YbCuAs2 in P4/nmm, (100) surface, 5.8 Å film by PBEsol -> density of states within about 0.2 eV of the Fermi level 1.558 states/eV per atom
orthorhombic Ru3Ga2Al in Cmmm, (010) surface, 12.7 Å thick film by r2SCAN -> density of states within about 0.2 eV of the Fermi level 0.946 states/eV per atom